Simulation summary

CrIr5(0 1 0) (space group #65) (5.7 Å film) was studied in HSE06 (remark: doubtful: it includes the strain energy of another functional's geometry), where its surface energy σ equals 3.15 J/m^2.
A neutral Nd-site vacancy in PbFCl-type NdSeF (24-atom cell) was studied in PBEsol, where its mean outward NN displacement Δr around the defect equals 0.253 Å and its displacement d_max of the most displaced host atom equals 0.256 Å.
Within HSE06, HgZn4S2Te3 (space group #8) is found to have an a of 13.98 Å, a b of 4.193 Å and a unit-cell parameter c of 10.29 Å.
Ti4Zr2C5 (space group #12) was studied in PBEsol, where its N(E) within ~0.4 eV of E_F equals 0.467 states/eV per atom.
Within PBEsol, Sb substituting for Nb in NbAu2 (space group P6/mmm) (25% Sb) is found to have a N(E) within ~0.4 eV of E_F of 0.489 states/eV per atom.
Pb at the Ba position in BaScCuTe3 (space group #63) (1 in 6) was studied in HISS, where its calculated maximum gap around the Fermi energy equals 1.252 eV and its calculated energy separation between the highest filled and lowest empty states equals 1.252 eV.
HfTiN2 (space group #141) was studied in PBEsol+DMFT, where its largest paramagnetic-state d-shell local moment at long times equals 0.145 μ_B and its maximum short-time (τ = 0) d-shell moment equals 1.466 μ_B.
Within PBEsol, a (001) surface slab of Pb2O3 (about 9 Å thick, with Si for the outermost Pb) is found to have an electron affinity χ of 5.53 eV.
Within PBEsol, CeIr2Ge2 (space group P4/nmm) is found to have a calculated energy gap of 0.00 eV.
Within HSE06, Pb4SSe2Te (space group Cmmm) is found to have a calculated maximum gap around the Fermi energy of 0.713 eV and a calculated energy separation between the highest filled and lowest empty states of 0.713 eV.
Within PBEsol, Ti2Cu3Si (space group #194) is found to have a wavenumber of the lowest-lying optical phonon at the Brillouin zone centre (negative if imaginary) of 111.0 cm⁻¹.
Fe3Pt2(1 0 1) (space group #139) (7.9 Å film) was studied in r²SCAN, where its N(E) within ~0.2 eV of E_F equals 0.706 states/eV per atom, its spin polarisation in the vicinity of the Fermi level equals -57.47 % and its maximum spin magnetic moment on a single atom equals 3.358 μ_B.
Within SG4, Ti at the Hf position in HfNbWC3 (space group #156) (1 in 4) is found to have a N(E) within ~0.4 eV of E_F of 0.294 states/eV per atom.
Within HSE06, P substituting for C (site 1 of 8) in Zr3NbSi4C8 (space group Pm) (1 in 16) (remark: doubtful: it includes the strain energy of another functional's geometry) is found to have a substitutional energy of 1.15 eV.
A neutral Ta-on-Hf antisite defect (site 2 of 2) in Hf3Ta4C7 (space group #12) (42-atom cell, from the pure elements) was studied in r²SCAN+SOC (remark: doubtful: it includes the strain energy of another functional's geometry), where its E_form equals 0.53 eV.
Within r²SCAN, Cl at the S position (site 1 of 2) in Nb2S (space group #12) (1 in 12) is found to have a N(E) within ~0.4 eV of E_F of 0.545 states/eV per atom.